Simulation summary

r²SCAN run on missing O atom with H added, near the boundary of amorphous HfO2 on amorphous In3GaZn2O8, distance from interface 1 into the amorphous In3GaZn2O8: 0.5 Å (remark: one site in one model; shallow levels aren't counted; the passivant doesn't stay bonded at the defect) finished: equilibrium trap charge state with EF at Ev of a-In3GaZn2O8 = 3 e, stable charge state with the Fermi level at the conduction band minimum of a-In3GaZn2O8 = 1 e
TASK run on missing O atom with H added, near the boundary of amorphous Al2O3 on amorphous In3GaZn2O8, distance from interface 1 into the amorphous In3GaZn2O8: 1.3 Å (remark: one site in one model; shallow levels aren't counted; the passivant doesn't stay bonded at the defect; includes a wider rearrangement of the stack) finished: equilibrium trap charge state with EF at Ev of a-In3GaZn2O8 = 3 e, stable charge state with the Fermi level at the conduction band minimum of a-In3GaZn2O8 = 1 e